Computed values

formula  case  theory  remark  saddle-point energy relative to the isolated reactants [eV]  energy barrier with respect to the adsorbed state [eV]  ΔE$_{TS}$ = E$_{TS}$(with inhibitor) − E$_{TS}$(without inhibitor), best site on each surface [eV]
amorphous HfO$_2$ with 6.7 OH per 100 Å² of surface  reaction O-H* + Hf(NMe2)4 → O-Hf(NMe2)3* + HNMe2 (Hf(NMe2)4 = tetrakis(dimethylamido)hafnium) at a full inhibitor layer of butyl(dimethylamino)dimethylsilane (bound by SiMe2(nBu)(NMe2) + H* → SiC6H15* + C2H7N; 2.5 per nm²), simulation cell cross-section 1.19 nm²  HSE06-D3(BJ)//r2SCAN+rVV10  not checked against measurements; a surface atom is drawn up, over an unknown barrier; an unconfirmed saddle; one patch of a glass that a learned potential made  2.13  2.97  4.18